uncovered (111) face of rhodium, N atom (bonded to H and 2 C, and to Rh of the surface) of intact adsorbed HNMe2, adsorbed at a surface density of 1.01 × 10¹⁴ per cm² by r2SCAN+rVV10 -> N-H bond distance 1.02 Å, N-C bond distance 1.47 Å, N(adsorbate)-Rh(surface) bond distance 2.15 Å, perpendicular height above the outermost heavy atom of the adsorbate-free substrate 2.3 Å
a-HfAl<sub>2</sub>O<sub>5</sub>, reaction Hf-O + H2O → Hf-OH + H-O of one molecule with one Hf-O bond, at one representative 2 Å Hf–O bond, attacked Hf coordinated by 7 O, leaving O by 1 Al and 2 Hf at 103° and 121° to that bond by r2SCAN on r2SCAN+rVV10 geometries (remark: not checked against measurements; a learned potential made the glass; the search is unsure in glasses with a metal) -> E(pre-reaction complex) − E(empty glass) − E(free molecule) 0.33 eV
CH<sub>4</sub>/RuAl(100) (Al termination, CH<sub>3</sub> precoverage 5.6 nm⁻²), 1.07 nm² surface supercell by RPBE//rev-vdW-DF2 (remark: the same calculation in rev-vdW-DF2 missed its lab check on clean surfaces) -> energy of adsorption (negative = exothermic) 0.11 eV, weakening of adsorption relative to the clean surface (positive if weaker) 0.08 eV
relaxed-Si<sub>0.25</sub>Ge<sub>0.75</sub>(001)/SiO<sub>2</sub> heterostructure, mean line of the regular Si atoms inside the amorphous SiO2 in a stack by r2SCAN ΔSCF on HSE06 geometries (remark: one small model of the interface; the alloy is an ordered stand-in; includes this model's interface dipole) -> silicon 2p core-electron binding energy (ref. Si<sub>0.25</sub>Ge<sub>0.75</sub> VBM, single-line experimental calibration) 104.09 eV
gaseous MnOBr2⁺, quintet, rearranged, cation of: dibromooxomanganese by ωB97X-D3(BJ) -> q<sub>Hirshfeld</sub>(Mn) 0.68 e, q<sub>Hirshfeld</sub>(O) -0.14 e, Hirshfeld q<sub>min</sub>(Br) 0.06 e, maximum Br partial atomic charge (Hirshfeld) 0.41 e, net Hirshfeld spin population at the Mn site 4.04, net Hirshfeld spin population at the O site -0.07
Fe substitutional at the S site of freestanding single-layer 2H-MoS<sub>2</sub> by HSE -> stable charge state at midgap Fermi level 0.00 e, highest accessible stable charge state q 1 e, smallest stable q (signed) -1 e
decomposition CH<sub>3</sub>CNHCH<sub>3</sub>* → CH<sub>3</sub>CNHCH<sub>2</sub>* + H* over Ni-terminated δ-Ni<sub>2</sub>Si(100), indexed with b < a < c by r2SCAN+rVV10//rev-vdW-DF2 (remark: the same calculation in rev-vdW-DF2 missed its lab check) -> E<sub>TS</sub> − E<sub>IS</sub>, with the adsorbed reactant as initial state 0.66 eV
hafnium mononitride (HfN) (Fm-3m), Ru diffusing by the vacancy mechanism, replacing nitrogen, with a nitrogen-site vacancy as its partner by r²SCAN (remark: this method missed its lab check) -> Q at fixed vacancy concentration 3.07 eV
alpha-Ga2O3 (R-3c), Hf on Ga's site, charge +1, no free-carrier scattering, 1e20 defects/cm³, averaged over directions by PBEsol (partly with r2SCAN force constants) + T-matrix and Boltzmann transport (remark: the same calculation in r2SCAN missed its lab check on dopants that give free carriers; the defect's scattering is probably a little low) -> phonon thermal conductivity at 300 K with defect-induced force-constant changes but no mass difference 14.5 W/(m K)
ZnSe (F-43m), Fe on Zn's site at the coherent twin boundary on (111), a rotation twin, charge +1 by r²SCAN (remark: not checked against measurements) -> dopant segregation energy at the site closest to the fault plane, taken from the side of the polar fault with the lower dopant energy, negative values meaning segregation is favored -0.004 eV
two-atom system of uncharged Cl and Nb in free space, ΔE = E<sub>pair</sub> − ΣE_atom, lowest electronic state identified by scalar-relativistic LDA (remark: not checked against measurements) -> interaction energy at a separation of 2 Å -4.610 eV
amorphous indium gallium zinc oxide (In:Ga:Zn = 1:3:6 in atomic ratio) with interstitial oxygen, charge 0, as a peroxide ion, with O bonded to Ga at 1.93 Å, Ga at 1.95 Å, and O bonded to Zn at 1.97 Å, Zn at 2.05 Å by r²SCAN (remark: a learned potential made the glass) -> d(O–O) 1.480 Å, harmonic wavenumber of the highest localised defect vibration (host immobilised) 884 cm-1, avg. Bader charge per atom of that O -0.71 e
bixbyite yttrium(III) oxide, N substituting for O, charge -1, atom: O with 4 Y at 2.22 to 2.36 Å, 3.0 Å from the defect by HSE06 ΔSCF on r2SCAN geometries (remark: such values missed their lab check) -> E<sub>B</sub>(O 1s) − E<sub>B</sub>(O 1s, perfect crystal) -0.41 eV
Ta(NH)F<sub>4</sub>(a) + H(a) → Ta(NH)F<sub>3</sub>(a) + HF(a) on an ε-TaN(10-11) slab terminated by N atoms by rev-vdW-DF2 (remark: this method missed its lab check; only an estimate, as no saddle converged; a reactant or product has no intact minimum) -> activation energy E<sub>a</sub> (reference: reactants adsorbed separately) 2.53 eV
amorphous In-Zn oxide (In:Zn = 1:2), O atom (bonded to 1 In and 3 Zn at 1.92 to 2.09 Å), defect-free, quenched sample 1 by r²SCAN (remark: such values missed their lab check; a learned potential made the glass) -> nuclear quadrupole coupling constant C_Q of ¹⁷O 1.30 MHz, electric field gradient asymmetry parameter 0.83
hafnium zirconate (HfZrO<sub>4</sub>) (Pc), O self-interstitial complexed with the O self-interstitial, polar orthorhombic phase, Hf and Zr in alternate (001) planes, charge +1, spin 1/2, about C1 symmetry, nucleus: O with 1 O at 1.32 Å, 1 Zr at 2.18 Å and 1 Hf at 2.19 Å, part of the defect and with the most spin by HSE (remark: this charge is never the stable one; the sign means little, as η is near 1) -> ¹⁷O quadrupolar coupling constant C<sub>Q</sub> 13.1 MHz, asymmetry parameter η 0.96